At the HSE06 hybrid DFT level, rhombohedral AlBNAs (R3m) shows a theoretical direct gap E_g,dir of 1.506 eV.